Calculated properties

Task: estimate the LAK with a full core hole on r2SCAN geometries result for a hydroxyl's O at interstitial H (charge +1) in amorphous In-Ga oxide (In:Ga = 3:1) (remark: such values missed their lab check; a learned potential made the glass; some sites aren't minima in HSE06; some sites include a lasting rearrangement of the glass).
Answer: spread (1 s.d.) of the shift in the centre of gravity of the O K-edge absorption among 33 sites 0.22 eV, average shift in the center of gravity of the O K-edge absorption relative to the same atom without the defect (9 sites with 2 In and 1 Ga nearest neighbors) 0.93 eV, O K-edge XAS centroid shift versus the same atom in the defect-free cell, averaged over 17 sites with 3 In neighbours 1.05 eV and average shift in the center of gravity of the O K-edge absorption relative to the same atom without the defect (3 sites with 1 In and 1 Ga nearest neighbors) 0.85 eV

Task: estimate the r2SCAN with half a core hole result for the O atom (of those within 4 Å) whose 1s level changes most at an O vacancy (charge 0) in amorphous In-Ga-Zn oxide (In:Ga:Zn = 1:2:1) (remark: such values missed their lab check; a learned potential made the glass; some sites include a lasting rearrangement of the glass).
Answer: spread (1 s.d.) of the shift in the centre of gravity of the O K-edge absorption among 32 sites 0.22 eV, average shift in the center of gravity of the O K-edge absorption relative to the same atom without the defect (7 sites with 2 Ga and 1 Zn nearest neighbors) -0.10 eV, average shift in the center of gravity of the O K-edge absorption relative to the same atom without the defect (3 sites with 2 In and 1 Ga nearest neighbors) -0.05 eV, average shift in the center of gravity of the O K-edge absorption relative to the same atom without the defect (4 sites with 1 In and 2 Ga nearest neighbors) -0.12 eV, site-matched ΔEc of the O K edge relative to the pristine host, averaged over 9 sites bonded to 1 In, 1 Ga and 1 Zn 0.07 eV and site-matched ΔEc of the O K edge relative to the pristine host, averaged over 3 sites bonded to 1 In, 1 Ga and 2 Zn -0.35 eV